First-principles data

We ran r2SCAN+rVV10 on CaYRh2 (P4/mmm) (remark: 33% if the elements aren't told apart) and found that its proportion of the equilibrium particle surface occupied by the dominant facet type is 21 %. When Ta1 W7 (P4/mmm) is calculated with r2SCAN (remark: 51% if the elements aren't told apart), the proportion of the equilibrium particle surface occupied by the dominant facet type is 34 %. When Co4 Fe1 Ga1 (C2/m) is calculated with r2SCAN (remark: 74% if the elements aren't told apart), the proportion of the equilibrium particle surface occupied by the dominant facet type is 29 %. When Sc5Hf5Si6 (Amm2) is calculated with r2SCAN (remark: 46% if the elements aren't told apart), the proportion of the equilibrium particle surface occupied by the dominant facet type is 31 %. When CrWO4 (C2/m) is calculated with r2SCAN, the proportion of the equilibrium particle surface occupied by the dominant facet type is 25 %, the weighted surface energy of the Wulff shape is 1.69 J m-2 and the sphericity Ψ of the equilibrium particle shape is 0.90. We ran r2SCAN on Nb3 Ta3 Ti1 (P21/m) (remark: 60% if the elements aren't told apart) and found that its proportion of the equilibrium particle surface occupied by the dominant facet type is 22.3 %. When Bi1 Sc3 Te2 (Immm) is calculated with PBEsol (remark: 100% if the elements aren't told apart), the proportion of the equilibrium particle surface occupied by the dominant facet type is 67 %. When TiRu7O16 (Immm) is calculated with r2SCAN (remark: 58% if the elements aren't told apart), the proportion of the equilibrium particle surface occupied by the dominant facet type is 41 %. When V12FeGe3 (Pmmm) is calculated with r2SCAN (remark: 52% if the elements aren't told apart), the proportion of the equilibrium particle surface occupied by the dominant facet type is 17 %. When P1 S4 Sc5 (Immm) is calculated with r2SCAN+rVV10 (remark: 99% if the elements aren't told apart), the proportion of the equilibrium particle surface occupied by the dominant facet type is 65 %. We ran r2SCAN on Ce1 Ge2 Ni1 Pt1 (P21/m) (remark: 44% if the elements aren't told apart) and found that its proportion of the equilibrium particle surface occupied by the dominant facet type is 23 %. We ran r2SCAN on C5 Nb1 Zr4 (I4/mmm) (remark: 100% if the elements aren't told apart) and found that its proportion of the equilibrium particle surface occupied by the dominant facet type is 68 %. When Ac4 Ge1 Se3 (I4/mmm) is calculated with r2SCAN+rVV10 (remark: 87% if the elements aren't told apart), the proportion of the equilibrium particle surface occupied by the dominant facet type is 56 %. We ran r2SCAN on Al1 Fe3 Mn4 (R-3m) (remark: 46% if the elements aren't told apart) and found that its proportion of the equilibrium particle surface occupied by the dominant facet type is 34 %. When Cd1 In3 Sr2 (Cm) is calculated with r2SCAN+rVV10 (remark: 39% if the elements aren't told apart), the proportion of the equilibrium particle surface occupied by the dominant facet type is 21 %. When Mg1 Ru3 Ta2 (P-3m1) is calculated with r2SCAN (remark: 48% if the elements aren't told apart), the proportion of the equilibrium particle surface occupied by the dominant facet type is 27 %.